Simulation summary

formula	symmetry	system	theory	remark	result
aluminum nitride (AlN)	P63mc	decohesion between adjacent (10-14) planes, wurtzite, cleaved between planes 0.38 Å apart, Al-terminated on both faces	r²SCAN	not checked against measurements; may depend on the slab's thickness	rigid decohesion energy (sum over both surfaces, no relaxation) 8.07 J m⁻²; ideal work of separation per severed bond (no relaxation) 3.09 eV
titanium dioxide (TiO2)	I41/amd	decohesion between adjacent (110) planes, anatase structure, cut between atomic planes 1.34 Å apart, with Ti and O outermost on both sides	r2SCAN+rVV10 on r2SCAN geometries	not checked against measurements	rigid decohesion energy (sum over both surfaces, no relaxation) 5.17 J m⁻²; σ_max of the rigid traction–separation curve (estimated at the r²SCAN peak position) 34.8 GPa
tantalum nitride (TaN)	P-62m	decohesion between adjacent (11-20) planes, ε phase, cleaved between planes 1.58 Å apart, N-terminated on one face and Ta-terminated on the other	PBEsol on rescaled r2SCAN geometries	not checked against measurements; may be of another magnetic state	rigid decohesion energy (sum over both surfaces, no relaxation) 6.60 J m⁻²; σ_max of the rigid traction–separation curve (estimated at the r²SCAN peak position) 56.8 GPa
silicon (Si)	Fd-3m	decohesion between adjacent (310) planes, each fracture surface keeps part of the same atomic plane	r2SCAN+rVV10 on r2SCAN geometries	not checked against measurements; this cut was chosen for its relaxed work, and a flat one may break fewer bonds	rigid decohesion energy (sum over both surfaces, no relaxation) 4.97 J m⁻²; σ_max of the rigid traction–separation curve (estimated at the r²SCAN peak position) 33.5 GPa